At the r2SCAN+rVV10//rev-vdW-DF2 level, the reaction MoH(NH2)Cp2* + H* → Mo(NH2)Cp2* + H2* on Mo/N-terminated β-Mo2N(001) (remark: this method puts whole depositions too far uphill) shows a ΔE_r (each adsorbed species calculated separately) of 0.39 eV.